{"compound": "strontium calcium bromide (SrCaBr4)", "space_group": "Cmmm", "system": "with the lattice vectors of SrCaCl4", "method": "GW (G0W0 from r2SCAN)", "computed band gap [eV]": 7.6}
{"compound": "4H-tin disulfide", "system": "-1% (0001) biaxial strain", "method": "r2SCAN+D3(BJ)", "εzz (z normal to the (0001) plane) [%]": 0.749}
{"compound": "hcp Al", "space_group": "P63/mmc", "lab value": "Al (Fm-3m): resistivity = 2.65 μΩ cm (293 K); Al (phase not stated): resistivity = 2.65 μΩ cm (pure metal), electron–phonon coupling constant = 0.42 (deduced from experiment)", "method": "DFT (PBEsol)", "phonon resistivity ρph perpendicular to c at room temperature [micro-ohm cm]": 2.935, "phonon-limited resistivity along the c axis at room temperature [micro-ohm cm]": 2.458, "EPC constant λ": 0.486, "electronic mean free path ℓ at room temperature [nm]": 18.01}
{"compound": "TiZrIn", "space_group": "I4mm", "method": "DFT (r2SCAN)", "bulk resistivity × MFP, basal plane [10⁻¹⁶ Ω m²]": 12.20, "bulk resistivity × MFP, c direction [10⁻¹⁶ Ω m²]": 98.71}
{"compound": "aluminum niobate (AlNbO4)", "space_group": "Cmmm", "method": "MACE-MPA-0 (machine-learned potential)", "G_VRH [GPa]": 99.05, "Hill Young's modulus EH [GPa]": 254.6, "E − E(I-4m2) [meV/atom]": -18.40, "VRH Poisson's ratio": 0.285, "polycrystalline longitudinal sound velocity [km s⁻¹]": 8.326, "polycrystalline transverse sound velocity [km s⁻¹]": 4.563}
{"compound": "Cu2Al2SeS3", "space_group": "C2", "system": "+2% [010] uniaxial strain, lateral dimensions fixed", "method": "hybrid DFT (HSE06)", "lowest Γ-point phonon frequency excluding acoustic modes (imaginary reported as negative) [cm-1]": 73.84}
{"compound": "LiAg2NbSeS3", "space_group": "Cm", "method": "PET-OMat-S (machine-learned potential)", "polycrystalline transverse sound velocity [km s⁻¹]": 1.655, "Debye temperature (elastic) [K]": 179.6}
{"compound": "Li5PS", "space_group": "P4/mmm", "method": "SOGGA", "Debye temperature (elastic) [K]": 660.7}
{"compound": "TaCoSn intermetallic", "space_group": "F-43m", "system": "with the lattice vectors of VCoSn", "method": "hybrid DFT (HSE06)", "computed Eg^dir [eV]": 2.001, "highest spin magnetic moment among all atomic sites [μ_B]": 0.000}
{"compound": "Ca2Zn2GeSn", "space_group": "P-6m2", "method": "DFT (PBEsol)", "B0 [GPa]": 48}
{"compound": "B6AsP3Sb2", "space_group": "P1", "method": "DFT-LDA", "remark": "doubtful: it includes the strain energy of another functional's geometry", "ΔEf [eV atom⁻¹]": -0.1}
{"compound": "MgAu2Sn", "space_group": "Fm-3m", "method": "PET-OMat-S (machine-learned potential)", "ΔEf [eV atom⁻¹]": -0.3}